Within r2SCAN, the (101) surface of strontium stannate (SrSnO₃) (Imma) (outermost layer Sr₂O₂, subsurface O and, on the other side, outermost layer O, subsurface Sn₂O₂) is found to have a mean surface excess energy per unit area of 1.31 J m-2, a filled surface-state position with respect to the VB maximum of 0.20 eV, an offset of the empty surface band minimum below the bulk CBM of 1.00 eV and a mean direction-averaged surface stress (tensile positive) of 2.0 N/m.

Within r2SCAN, the L21 ScPd₂Ga(111) surface (outermost layer Sc, subsurface Pd and, on the other side, outermost layer Pd, subsurface Ga) is found to have a mean surface excess energy per unit area of 1.50 J m-2 and a mean direction-averaged surface stress (tensile positive) of 2.6 N/m.

Within r2SCAN, the (110) surface of Zr5Ga (Cmmm) (ending in half a plane of Zr over Ga and, on the other side, ending in half a plane of Zr over Zr and Zr) is found to have a mean surface excess energy per unit area of 1.81 J m-2 and a mean direction-averaged surface stress (tensile positive) of 1.6 N/m.

the stannite copper manganese tin selenide(110) surface (outermost layer 0.5 Se (out of Cu₂Se₂), subsurface MnSnSe₂ and, on the other side, outermost layer Cu₂Se₁.₅ (out of Cu₂Se₂), subsurface MnSnSe₂) was studied in r2SCAN, where its mean surface excess energy per unit area equals 0.52 J m-2 and its mean direction-averaged surface stress (tensile positive) equals 0.7 N/m.

Within r2SCAN, the Fe₅Al₄Si(001) surface (P4/mmm) (outermost layer Fe, subsurface Al, Fe, Al and Fe and, on the other side, outermost layer Al, subsurface Fe, Al and Fe) is found to have a mean surface excess energy per unit area of 2.64 J m-2 and a mean direction-averaged surface stress (tensile positive) of 1.2 N/m.

the YCo₃B₂(112̄0) surface (P6/mmm) (outermost layer 2 Co, subsurface YCoB₂ and, on the other side, outermost layer YCoB₂, subsurface 2 Co) was studied in r2SCAN, where its mean surface excess energy per unit area equals 2.84 J m-2 and its mean direction-averaged surface stress (tensile positive) equals -1.8 N/m.

the Ti₈C₅(101̄1) surface (R3̄m) (outermost layer 4 Ti, subsurface 3 C and, on the other side, outermost layer 2 C, subsurface 4 Ti) was studied in r2SCAN, where its mean surface excess energy per unit area equals 3.46 J m-2 and its mean direction-averaged surface stress (tensile positive) equals -0.6 N/m.

Within r2SCAN, the (001) surface of dicobalt phosphide (Co₂P) (Pnma) (outermost layer Co, subsurface P) is found to have a mean surface excess energy per unit area of 2.00 J m-2 and a mean direction-averaged surface stress (tensile positive) of 1.8 N/m.